tetragonal Y2BiPS2 in P-4m2 | r²SCAN+D3(BJ)-ATM (remark: doubtful) | DOS near E_F (about ±0.4 eV): 0.044 states/eV per atom
cubic Sr6AlGaO2 in Fm-3m | BLYP | DOS near E_F (about ±0.4 eV): 0.712 states/eV per atom | Voigt–Reuss–Hill shear modulus: 18.52 GPa | polycrystalline Young's modulus (Hill): 47.59 GPa | VRH Poisson's ratio: 0.285 | polycrystalline P-wave velocity: 4.035 km s⁻¹ | transverse sound velocity v_t of the polycrystalline aggregate: 2.212 km s⁻¹
trigonal Ni2Ag2In5Bi in P3m1, Pb-for-In substitution (Pb_In) (6-fold site), 1 in 15 | r2SCAN | cell parameter a: 4.550 angstrom | cell parameter along the c axis: 11.94 angstrom | mean dopant–neighbour distance over the 6 closest atoms: 2.827 angstrom | relative change in volume per atom: 1.196 %
monoclinic NaCoNi2O6 in C2/m | SevenNet-l3i5 (machine-learned potential) (remark: without LO-TO splitting) | highest optical phonon frequency at Γ: 531 cm^-1
orthorhombic UScS3 in Cmcm, As-for-S substitution (As_S) (site 1 of 2), 16.7% As | SOGGA | DOS near E_F (about ±0.4 eV): 1.257 states/eV per atom | spin polarization near the Fermi level: 81.66 % | total spin moment m_s of the cell: 4.249 μB | maximum atom-resolved spin moment: 2.101 μB
Ni8Al in I4/mmm, (001) surface, 3.5 Å film | PBEsol+SOC | DOS near E_F (about ±0.2 eV): 1.686 states/eV per atom | maximum atom-resolved spin moment: 0.542 μB | largest magnitude of the atomic orbital moment μ_L: 0.047 μB
Au6Cu7 in R-3m | MACE-MPA-0 (machine-learned potential) | elastic stiffness coefficient c44: 17.41 GPa | VRH Poisson's ratio: 0.401 | polycrystalline P-wave velocity: 3.348 km s⁻¹ | transverse sound velocity v_t of the polycrystalline aggregate: 1.362 km s⁻¹ | Θ_D (elastic): 187.0 K
tetragonal Ta2WMo in P4/mmm | BEEF-vdW | DOS near E_F (about ±0.2 eV): 0.735 states/eV per atom | average band velocity magnitude at E_F: 6.257 10⁵ m/s
tetragonal BaPt2As2 in I4/mmm, (100) slab, 4.5 Å film | HSEsol | computed bandgap energy: 0.00 eV
CdZn6S7 in R3m, B substituting for Zn (site 2 of 6), 1 in 18 | r2SCAN | substitution energy E_sub: 3.91 eV
monoclinic Zn2SnSi2O8 in C2/m | DD-RSH-CAM | computed largest gap near E_F: 5.678 eV | computed E_gap (HOMO-LUMO): 5.678 eV
MnFeS2 in P-4m2, sheet, 4 layers | r²SCAN+D3(BJ) | computed bandgap energy: 0.00 eV
monoclinic InGaSSe in C2/m, neutral native In interstitial (In_i), 24-atom cell, from the pure elements | HSE06+D3(BJ) (remark: doubtful: it includes the strain energy of another functional's geometry) | E_f: 2.09 eV
Nb2WTiO8 in Cmmm, (100) surface, 10.2 Å film | r2SCAN | surface energy γ: 1.02 J m-2
wurtzite BP in P63mc, neutral P-on-B antisite, 36-atom cell, B-rich | AM05 (remark: doubtful: it includes the strain energy of another functional's geometry) | E_f: 4.28 eV
trigonal KCaSbI6 in P312, (11-20) slab, 11.8 Å film | HSE06 | computed lowest direct band-gap energy E_dir: 2.765 eV
Na3Bi in P-3c1, (10-10) surface, 13.5 Å film | HSE12s+SOC (remark: doubtful: it includes the strain energy of another functional's geometry) | surface energy γ: 0.36 J m-2
rhombohedral Hf3TiAl8 in R3m | TM | DOS near E_F (about ±0.4 eV): 0.406 states/eV per atom
orthorhombic BaSrMgAs2 in Cmc2_1, (010) slab, 17.3 Å film | HSE06 | computed lowest direct band-gap energy E_dir: 1.423 eV
tetragonal Pt2AgGa2 in P4/mbm | r²SCAN+SOC | DOS near E_F (about ±0.4 eV): 0.219 states/eV per atom
Hf3Cu4Si4 in C2/m, neutral Si vacancy (9-fold site), 33-atom cell, from the pure elements | HSE06 (remark: doubtful: it includes the strain energy of another functional's geometry) | E_f: 2.49 eV
rhombohedral MgLa2GeO6 in R-3, W-for-La substitution (W_La), 1 in 6 | PBEsol | computed largest gap near E_F: 2.352 eV | computed E_gap (HOMO-LUMO): 1.157 eV
Ni3Pd3InSn in Pm | MACE-MPA-0 (machine-learned potential) | transverse sound velocity v_t of the polycrystalline aggregate: 2.106 km s⁻¹ | Θ_D (elastic): 286.9 K
VMnGaC in P-3m1, Co substituting for Mn, 1 in 8 | PBEsol+DMFT | maximum dynamically screened moment of a d shell in the paramagnetic state: 1.619 μB | maximum short-time (τ = 0) d-shell moment: 2.396 μB